DFT results

AsTe2 (space group P-3m1) was studied in hybrid DFT (HSE06), where its theoretical band gap equals 0.00 eV.
Within OFR2, FeHf5 (space group C2/m) (+1.5% uniaxial strain along [001], other dimensions held) is found to have a theoretical band gap of 0.00 eV.